Simulation summary

Task: estimate the a mean-field microkinetic model on RPBE//rev-vdW-DF2 (worse than guessing on published processes) result for thermal ALD of Mo on Mo(321) from MoCl5, then Si2H6 (doses: 10 Pa for 2 s then 100 Pa for 10 s, with 5 s purges) (remark: this model missed its lab check; every site acts as a step edge in the model; some by-products' volatility is assumed).
Answer: low-temperature edge of the ALD window for temperatures scanned from 50 to 400 °C 125 °C

Q: What does a mean-field microkinetic model on r2SCAN+rVV10//rev-vdW-DF2 (worse than guessing on published processes) give for thermal ALD of Ir on Ir(111) from Ir(C2H4)2(acac), then NH3, then H2 (doses: 10 Pa for 2 s then 100 Pa for 10 s then 100 Pa for 10 s, with 5 s purges, acac: acetylacetonate) (remark: this model missed its lab check; the model has no sink for the precursor's carbon, so any that stays limits growth)?
A: The low-temperature edge of the ALD window for temperatures scanned from 50 to 400 °C is 175 °C.